Computed values

* 1T-HfS2 (P-3m1), interstitial W: r2SCAN+rVV10 with HSE06 band edges (remark: a lower state may be missing; such peaks were too low in GaN) emission peak if radiative (electron capture at charge +3) 0.74 eV
* β-Si3N4 (P63/m), As on Si's site: r2SCAN with HSE06 band edges (remark: such peaks were too low in GaN; this method missed its lab check on levels) emission peak if radiative (electron capture at charge 0) 0.96 eV
* monoclinic As₂Se₃, Ge dopant on an As site (Ge_As), on the 4e site with 3 Se neighbours at a mean 2.42 Å: r2SCAN+rVV10 with HSE06 band edges (remark: a charge may not be stable; such peaks were too low in GaN; this method missed its lab check on levels) emission peak if radiative (electron capture at charge 0) 0.75 eV
* HfO2 (P42/nmc), interstitial Mo: r2SCAN with HSE06 band edges (remark: a lower state may be missing; an unsure finite-size correction; such peaks were too low in GaN) emission peak if radiative (electron capture at charge +3) 2.53 eV
* corundum-type Ga₂O₃, Ti in an interstitial position (Tiᵢ): r2SCAN with HSE06 band edges (remark: a lower state may be missing; the guest may have taken a host atom's site; an unsure finite-size correction; a charge may not be stable; such peaks were too low in GaN) emission peak if radiative (hole capture at charge +3) 1.86 eV
* ZB GaAs, Mo in an interstitial position (Moᵢ): r2SCAN with HSE06 band edges (remark: a lower state may be missing; such peaks were too low in GaN) emission peak if radiative (hole capture at charge 0) 0.59 eV
* trigonal YOF, Ta in an interstitial position (Taᵢ): r2SCAN with HSE06 band edges (remark: a lower state may be missing; an unsure finite-size correction; such peaks were too low in GaN) emission peak if radiative (hole capture at charge +2) 2.75 eV
* quartz (SiO₂) (P3₂21, No. 154), Ge dopant on a Si site (Ge_Si): r2SCAN with HSE06 band edges (remark: an unsure finite-size correction; such peaks were too low in GaN) emission peak if radiative (hole capture at charge -2) 3.63 eV
* HfZrO₄ (Cmmm, No. 65), As in an interstitial position (Asᵢ): r2SCAN with HSE06 band edges (remark: a lower state may be missing; such peaks were too low in GaN) emission peak if radiative (hole capture at charge -1) 1.90 eV
* rutile TiO₂ (P4₂/mnm, No. 136), Pt in an interstitial position (Ptᵢ): r2SCAN with HSE06 band edges (remark: a lower state may be missing; such peaks were too low in GaN) emission peak if radiative (hole capture at charge +2) 0.96 eV
* BN (F-43m), P on N's site: r2SCAN with HSE06 band edges (remark: such peaks were too low in GaN) emission peak if radiative (electron capture at charge +1) 4.64 eV
* Si₂ON₂ (Cmc2₁, No. 36), Ir dopant on a Si site (Ir_Si): r2SCAN with HSE06 band edges (remark: such peaks were too low in GaN) emission peak if radiative (hole capture at charge -1) 2.54 eV
* MgAl₂O₄ spinel (Fd-3m, No. 227), Fe dopant on a Mg site (Fe_Mg): r2SCAN with HSE06 band edges (remark: such peaks were too low in GaN; this method missed its lab check on levels) emission peak if radiative (hole capture at charge 0) 2.69 eV
* GeAsSe (Pnna), interstitial P: r2SCAN+rVV10 with HSE06 band edges (remark: a lower state may be missing; such peaks were too low in GaN) emission peak if radiative (electron capture at charge 0) 0.96 eV
* Si₂CN₄ (Aea2, No. 41), H dopant on a N site (H_N), on the 8b site with 1 C neighbours at a mean 1.21 Å: r2SCAN with HSE06 band edges (remark: such peaks were too low in GaN) emission peak if radiative (electron capture at charge +2) 2.35 eV
* hexagonal La₂O₃ (P-3m1, No. 164), Re dopant on a La site (Re_La): r2SCAN with HSE06 band edges (remark: such peaks were too low in GaN) emission peak if radiative (hole capture at charge 0) 1.83 eV